Calculated properties

In5PAs4 (Imm2)
functional: DFT (PBEsol)
E_f: -0.19 eV per atom

MoCu₃Co₂ (P6̄m2, No. 187)
functional: DFT (PBEsol)
E_f: 0.28 eV per atom

Hg₃Mg₅S₇Se (P3m1, No. 156)
functional: MS2
remark: doubtful: it includes the strain energy of another functional's geometry
E_f: -1.03 eV per atom

ordered IrAl₀.₅Ga₀.₅ (Fm3̄m, No. 225)
functional: PET-MAD-S 1.6 (machine-learned potential)
E_f: -0.74 eV per atom

Sc2In3YN6 (P3m1)
functional: MACE-MPA-0 (machine-learned potential)
E_f: -0.77 eV per atom

Ca₂FeN₂ (C2/m, No. 12)
functional: DFT-LDA
remark: not the ground state; doubtful: it includes the strain energy of another functional's geometry
E_f: -1.04 eV per atom

TaV8Mo (C2/m)
functional: MACE-MPA-0 (machine-learned potential)
E_f: -0.01 eV per atom

Rh8Li3ZnGe4 (I4/mmm)
functional: GAM
E_f: -0.57 eV per atom